monoclinic AuGa$_2$Y$_2$ (No. 12), 197Au Mössbauer spectrum by r2SCAN → QS(Au) 2.39 mm/s, zz component of the Au electric-field-gradient tensor in its principal axis system 22.4 ×10²¹ V/m², EFG asymmetry parameter η at the Au site 0.17
InGa2F9 (P321) by r2SCAN → one-dimensional rms displacement of In atoms at 298 K 0.081 Å, one-dimensional rms displacement of Ga atoms at 298 K 0.077 Å, one-dimensional rms displacement of F atoms at 298 K 0.112 Å